{"compound": "the reaction MoOCl4* + SiCl3* → MoOCl3* + SiCl4* on Si-terminated tetragonal MoSi2(112)", "method": "harmonic transition-state theory on rev-vdW-DF2", "remark": "this method missed its lab check on barriers; a lower path, on which other bonds change too, may exist; a much lower path may exist; further bonds break past the saddle", "log10 of the backward rate constant in site⁻¹ s⁻¹ at 300 °C and unit coverages": -2.4}
{"compound": "*SiH₄ → *SiH₃ + *H over Mo(321)", "method": "harmonic transition-state theory on optB88-vdW//rev-vdW-DF2", "remark": "the same calculation in rev-vdW-DF2 missed its lab check on barriers; the path may rise further; it probably has a faster way to split; only an estimate, as no saddle converged; a reactant or product has no intact minimum", "log10 of the backward rate constant in site⁻¹ s⁻¹ at 300 °C and unit coverages": 3.4}
{"compound": "TiSi₂(111) surface reaction SiH₄* → SiH₃* + H* (C54 structure, Si-terminated slab, 8.8 at./nm² of preadsorbed Br)", "system": "simulation cell of 1.36 nm² in the surface plane", "method": "harmonic transition-state theory on optB88-vdW//rev-vdW-DF2", "remark": "the same calculation in rev-vdW-DF2 missed its lab check on clean surfaces' barriers; the surface itself rearranges; an adsorbed state may be short-lived; the layer has a lower arrangement that the search missed; the barrier may be too high, as the path starts above the reactants' lowest state; counts from the reactant's rearranged layer; the top may be too high, as its layer is in a higher form than the reactant's; the search may have missed a lower arrangement of the layer; may include a further rebuilding of the surface; the layer is metastable", "log10 of the backward rate constant in site⁻¹ s⁻¹ at 300 °C and unit coverages": 3.9}
{"compound": "MoO₂(NH₃)Cl₂_ads → MoO₂Cl₂_ads + NH₃_ads on Mo₂N(001) (β phase, Mo/N surface termination)", "method": "harmonic transition-state theory on RPBE//rev-vdW-DF2", "remark": "the program warned about an electronic state; a lower minimum than the products' lies just after the saddle", "log10 of the backward rate constant in site⁻¹ s⁻¹ at 300 °C and unit coverages": 7.4}
{"compound": "the reaction BHOH* → BOH* + H* on Ru(0001)", "method": "harmonic transition-state theory on r2SCAN+rVV10//rev-vdW-DF2", "remark": "the same calculation in rev-vdW-DF2 missed its lab check on barriers", "log10 of the backward rate constant in site⁻¹ s⁻¹ at 300 °C and unit coverages": 10.9}
{"compound": "reaction IrCp(CO)2* + O* → Ir(cyclo[CCHCHCHCH])(CO)2* + OH* on Ir(211)", "method": "harmonic transition-state theory on RPBE//rev-vdW-DF2", "log10 of the backward rate constant in site⁻¹ s⁻¹ at 300 °C and unit coverages": -12.2}
{"compound": "CH₂NH* → CHNH* + H* on the Al-terminated Al₃Ta(110) surface", "method": "harmonic transition-state theory on rev-vdW-DF2", "remark": "this method missed its lab check on barriers; a lower minimum than the products' lies just after the saddle", "log10 of the backward rate constant in site⁻¹ s⁻¹ at 300 °C and unit coverages": 9.5}
{"compound": "elementary step WO₂I* + * → WOI* + O* on tetragonal WSi₂(112) with Si termination", "method": "harmonic transition-state theory on r2SCAN+rVV10//rev-vdW-DF2", "remark": "the same calculation in rev-vdW-DF2 missed its lab check on barriers; the surface itself rearranges; the saddle has no imaginary mode on a rigid slab", "log10 of the backward rate constant in site⁻¹ s⁻¹ at 300 °C and unit coverages": 1.6}